First-principles data

With PBEsol, we obtain for a (110) film of ScPd (around 9 angstroms thick, outermost scandium swapped out for yttrium) an average nearest-neighbor distance of 2.700 Å, a thickness t measured between outermost atomic centres of 8.603 Å and a shortest interatomic distance between a substituted site and the remainder of the film of 2.719 Å.
Calculations on Mn substituting for Co (next to 4 Co and 4 Ir) in IrCo2Ga (F-43m) (12.5% Mn) with r2SCAN yield a mean density of states in a window of roughly ±0.4 eV centred on EF of 0.641 states/eV per atom, a spin polarisation near the Fermi level of -47.17 %, a total magnetization of the cell of 16.31 μ_B and a largest on-site spin moment of 3.470 μ_B.
Calculations on a neutral Mo-on-Cr antisite (MoCr) in CrMoF6 (#148) (supercell size: 32 atoms) with r2SCAN yield an average outward displacement of the defect's nearest neighbors of 0.118 Å and a largest host-atom relaxation distance of 0.168 Å.
Calculations on Sn incorporated on the Bi sublattice (SnBi) in Fr2AgBiI6 (#225) (1/4 substitution) with r2SCAN+SOC (remark: doubtful: it includes the strain energy of another functional's geometry) yield a substitutional energy of -0.07 eV.
With PBEsol, we obtain for a (110) slab of Ru2NiAl3 (#123) (t_film = 6.3 Å) an electron work function of 4.87 eV.
Calculations on SrWGaO5 (C2/c) with r2SCAN+D3(BJ) yield a mean density of states in a window of roughly ±0.4 eV centred on EF of 0.321 states/eV per atom.
With HSE06+D3(BJ), we obtain for ordered Sb2Se0.5STe1.5 (#8) a calculated electronic band gap of 0.64 eV.
With r2SCAN+D3(BJ), we obtain for a (110) slab of Y2V2O7 (#12) (t_film = 16.0 Å) a net spin moment of 0.18 μ_B/atom.
With rev-vdW-DF2, we obtain for a neutral vacancy on the Ca sublattice (VCa) in CaCuSn (#157) (supercell size: 27 atoms) a mean density of states in a window of roughly ±0.4 eV centred on EF of 0.491 states/eV per atom.
With HSE06, we obtain for InGa3Al2AsSb5 (#1) a mean atomic volume of 28.9 Å³/atom.
Calculations on Si incorporated on the Fe sublattice (SiFe) in L12 Fe3Ga (1/24 substitution) with PBEsol yield an average distance from the impurity site to the 12 nearest atoms of 2.539 Å and a volume change per atom of -0.414 %.
With N12, we obtain for Hf incorporated on the Zr sublattice (HfZr) in Zr4NbC4 (#87) (1/16 substitution) (remark: doubtful: it includes the strain energy of another functional's geometry) a substitutional energy of -0.18 eV.
With EAM (force field), we obtain for CoAg2Al2 (#160) a compression modulus of 120 GPa.
Calculations on a neutral H interstitial in Ti5P3 (P63/mcm) (32-atom cell) with HSE06 yield a mean density of states in a window of roughly ±0.4 eV centred on EF of 0.609 states/eV per atom.
With MACE-MPA-0 (machine-learned potential), we obtain for a (001) slab of Hf3Nb2C3N2 (#139) (t_film = 11.3 Å) a γ_surf of 2.59 J m⁻².
Calculations on a neutral O interstitial in Sn4GeSi9 (Cm) (42-atom cell, from the pure elements) with LDA (remark: doubtful: it includes the strain energy of another functional's geometry) yield an E_f of -3.12 eV.
With r2SCAN, we obtain for TaRuFeAl (F-43m) an effective mass of electrons of 0.24 m_e.
Calculations on a (100) slab of Y2ZrP3 (#139) (t_film = 3.9 Å) with r2SCAN+SOC yield a calculated electronic band gap of 0.00 eV.
With PBEsol, we obtain for ordered Cd0.5Zn0.5Si0.5Ge0.5As2 (#82) an elastic stiffness c33 of 94.51 GPa, an elastic stiffness c44 of 46.91 GPa, a largest normal-mode wavenumber at the simulation cell's Brillouin-zone center of 370.4 cm⁻¹, a mixing enthalpy with respect to I-4 CdZnSi2As4 and I-4 CdZnGe2As4 of 1.873 meV per atom, a Hill-averaged Poisson ratio of 0.276 and a speed of sound (longitudinal, polycrystalline) of 4.686 km s⁻¹.
With PBEsol, we obtain for Cs incorporated on the K sublattice (CsK) (9-fold site) in K3Ni2F7 (#139) (1/6 substitution) (remark: not the ground state; doubtful) a calculated max. energy gap near EF of 1.063 eV.
With HSE06, we obtain for a (11-20) slab of ordered Hf2In0.5Ga0.5N (#187) (t_film = 6.4 Å) an electron work function of 3.36 eV.
Calculations on a (100) slab of BaSrMgAs2 (#36) (t_film = 4.5 Å) with PBEsol yield a γ_surf of 0.72 J m⁻².
Calculations on a sheet of C2N2H5Cl (#36) (2L) with rVV10 yield an energy of cleavage of 0.35 J m⁻².
Calculations on Co3NiGe8 (#5) with r2SCAN yield a mean bond length at the Co site for 9-fold coordination of 2.462 Å.